Computed values

HSE06+D3(BJ) run on Nb3ReSe8 [Cm] finished: calculated band gap = 0.00 eV
r2SCAN meta-GGA run on InAl2B2As5 [Cm], Cd dopant on an Al site (site 2 of 2), 1 out of 6 finished: substitutional energy = 1.57 eV
HSE06 hybrid DFT run on PbHfO3 (lead hafnium oxide) [C2/m], (110) face, slab thickness = 3.7 Å finished: γ_surf = 0.39 J/m^2
HSEsol run on D019 Co3Pt finished: calculated band gap = 0.00 eV